First-principles data

r²SCAN gives Te1 Zr1 [No. 109] a mass per unit volume of 7.467 g/cm^3, an average nearest-neighbour interatomic distance of 2.925 Å, an a-axis lattice constant of 3.830 Å and a ⟨d⟩ from the Zr site to its 6 NNs of 2.925 Å.
r²SCAN gives Mg8 S16 Si3 Ti1 [No. 6] a mass per unit volume of 2.469 g/cm^3, an average nearest-neighbour interatomic distance of 2.274 Å, an a-axis lattice constant of 5.953 Å, a cell parameter along the b axis of 7.443 Å, a c lattice constant of 12.74 Å and a ∠(a, c) of the conventional cell of 90.10 deg.
HSE06 gives Ag2 Cu1 P1 S4 [No. 42] a mass per unit volume of 4.460 g/cm^3 and an average nearest-neighbour interatomic distance of 2.221 Å.
r²SCAN predicts that Co1 Pt3 [No. 221] (+1.5% uniaxial deformation along [110]) has a mass per unit volume of 18.32 g/cm^3, an average nearest-neighbour interatomic distance of 2.733 Å, a minimum first-shell distance around Co of 2.733 Å, a distance from cobalt to the furthest atom in its first coordination sphere of 2.779 Å and a mean transverse strain ε_trans of -0.224 %.
HSE06 gives AgBC4N4 [P-43m] (+0.8% uniaxial strain along [001]) a mass per unit volume of 1.912 g/cm^3, an average nearest-neighbour interatomic distance of 1.306 Å, a minimum first-shell distance around C of 1.151 Å, a distance from carbon to the furthest atom in its first coordination sphere of 1.151 Å and a mean transverse strain ε_trans of -0.381 %. Experiment gives unstrained AgBC4N4 (cubic, P-43m) a density of 1.964 g/cm³ (X-ray density).
rVV10 gives HfMoSe3Te [P3m1] a mass per unit volume of 7.176 g/cm^3, an average nearest-neighbour interatomic distance of 2.676 Å, an a-axis lattice constant of 3.659 Å, a c lattice constant of 12.75 Å and a ⟨d⟩ from the Mo site to its 6 NNs of 2.707 Å.
r²SCAN gives Al1 Ga1 La1 Pb1 Zn1 [No. 99] a mass per unit volume of 7.373 g/cm^3, an average nearest-neighbour interatomic distance of 2.742 Å, an a-axis lattice constant of 4.463 Å, a c lattice constant of 22.98 Å and a ⟨d⟩ from the Pb site to its 5 NNs of 2.858 Å.
GGA-PBEsol gives Hg2Be3S4Se [I-4m2] a mass per unit volume of 5.652 g/cm^3, an average nearest-neighbour interatomic distance of 2.222 Å, an a-axis lattice constant of 3.673 Å, a c lattice constant of 27.67 Å and a ⟨d⟩ from the Be site to its 4 NNs of 2.169 Å.
r²SCAN gives Al1 Pt1 W2 [No. 47] a mass per unit volume of 16.02 g/cm^3, an average nearest-neighbour interatomic distance of 2.599 Å, an a-axis lattice constant of 2.735 Å, a cell parameter along the b axis of 4.242 Å, a c lattice constant of 5.270 Å and a ⟨d⟩ from the Al site to its 12 NNs of 2.782 Å.
r²SCAN predicts that Ag1 Cu2 In2 Pd3 [No. 160] has a mass per unit volume of 10.40 g/cm^3, an average nearest-neighbour interatomic distance of 2.701 Å, an a-axis lattice constant of 4.454 Å, a c lattice constant of 21.86 Å and an average Cu-site bond length (first coordination sphere) of 2.834 Å.
GGA-PBEsol gives cubic Laves phase UAl2 (+1% uniaxial deformation along [001]) a mass per unit volume of 8.730 g/cm^3, an average nearest-neighbour interatomic distance of 2.844 Å, a minimum first-shell distance around Al of 2.688 Å, a distance from aluminum to the furthest atom in its first coordination sphere of 2.703 Å and a mean transverse strain ε_trans of -0.106 %. In experiments on unstrained UAl2 (Fd-3m), the density is 8.1 g/cm³ (293 K).
GGA-PBEsol predicts that Ag1 Cu2 Ga1 Te4 [No. 121] has a mass per unit volume of 6.311 g/cm^3, an average nearest-neighbour interatomic distance of 2.560 Å, an a-axis lattice constant of 6.036 Å, a c lattice constant of 11.77 Å and a ⟨d⟩ from the Cu site to its 4 NNs of 2.526 Å.
r²SCAN gives PtAuS2 [P2/m] a mass per unit volume of 9.640 g/cm^3, an average nearest-neighbour interatomic distance of 2.330 Å, an a-axis lattice constant of 6.767 Å, a cell parameter along the b axis of 3.554 Å, a c lattice constant of 7.346 Å and a ∠(a, c) of the conventional cell of 117.2 deg.
r2SCAN+rVV10 gives Mo1 Ni1 O6 Te1 [No. 18] (remark: not the ground state) a mass per unit volume of 5.473 g/cm^3, an average nearest-neighbour interatomic distance of 1.844 Å, an a-axis lattice constant of 4.965 Å, a cell parameter along the b axis of 5.277 Å, a c lattice constant of 8.760 Å and a ⟨d⟩ from the Ni site to its 6 NNs of 2.083 Å.
r²SCAN predicts that Al1 Cr1 Pt1 [No. 194] (remark: not the ground state) has a mass per unit volume of 10.23 g/cm^3, an average nearest-neighbour interatomic distance of 2.580 Å, an a-axis lattice constant of 4.324 Å, a c lattice constant of 5.492 Å and a ⟨d⟩ from the Cr site to its 14 NNs of 2.834 Å.
r2SCAN+D3(BJ) predicts that ordered HfBr2.5Cl0.5 [No. 38] has a mass per unit volume of 5.471 g/cm^3, an average nearest-neighbour interatomic distance of 2.621 Å, an a-axis lattice constant of 6.132 Å, a cell parameter along the b axis of 11.73 Å, a c lattice constant of 6.684 Å and a ⟨d⟩ from the Hf site to its 8 NNs of 2.751 Å.
GGA-PBEsol predicts that Fe5 Hf1 [No. 216] (+1% biaxial strain parallel to (001)) has a mass per unit volume of 10.05 g/cm^3, an average nearest-neighbour interatomic distance of 2.485 Å, a minimum first-shell distance around Hf of 2.763 Å, a distance from hafnium to the furthest atom in its first coordination sphere of 2.907 Å and a lattice strain Δd/d0 of the (001) planes of -0.917 %.
rev-vdW-DF2 gives Cl3 Mn1 [No. 148] a mass per unit volume of 2.982 g/cm^3, an average nearest-neighbour interatomic distance of 2.371 Å, an a-axis lattice constant of 6.065 Å, a c lattice constant of 16.92 Å and a ⟨d⟩ from the Mn site to its 6 NNs of 2.372 Å.
r²SCAN predicts that Al1 Bi1 Cl6 [No. 148] has a mass per unit volume of 3.799 g/cm^3, an average nearest-neighbour interatomic distance of 2.384 Å, an a-axis lattice constant of 6.277 Å, a c lattice constant of 17.24 Å and an average Cl-site bond length (first coordination sphere) of 2.333 Å.
GGA-PBEsol predicts that AgGa6Sn [Cmmm] (Cmmm order) has a mass per unit volume of 7.144 g/cm^3, an average nearest-neighbour interatomic distance of 2.863 Å, an a-axis lattice constant of 6.048 Å, a cell parameter along the b axis of 18.40 Å and a c lattice constant of 8.083 Å.
HSE06 predicts that Mo2 Os1 Te4 [No. 2] has a mass per unit volume of 8.280 g/cm^3, an average nearest-neighbour interatomic distance of 2.662 Å, an a-axis lattice constant of 7.083 Å, a cell parameter along the b axis of 7.084 Å, a c lattice constant of 7.188 Å and a ⟨d⟩ from the Os site to its 9 NNs of 2.698 Å.
r2SCAN+D3(BJ) predicts that C12H16CdN2Te8 [No. 12] has a mass per unit volume of 3.403 g/cm^3, an average nearest-neighbour interatomic distance of 1.452 Å, an a-axis lattice constant of 14.80 Å, a cell parameter along the b axis of 8.877 Å, a c lattice constant of 11.08 Å and a ∠(a, c) of the conventional cell of 117.7 deg.
GGA-PBEsol predicts that Ir1 Mo1 Si3 Ti1 [No. 38] has a mass per unit volume of 8.324 g/cm^3, an average nearest-neighbour interatomic distance of 2.524 Å, an a-axis lattice constant of 3.226 Å, a cell parameter along the b axis of 4.078 Å, a c lattice constant of 12.75 Å and a ⟨d⟩ from the Ir site to its 6 NNs of 2.537 Å.
GGA-PBEsol gives Co3 Ir1 [No. 187] (remark: not the ground state) a mass per unit volume of 13.21 g/cm^3, an average nearest-neighbour interatomic distance of 2.464 Å, an a-axis lattice constant of 2.582 Å, a c lattice constant of 8.032 Å and a ⟨d⟩ from the Ir site to its 12 NNs of 2.579 Å.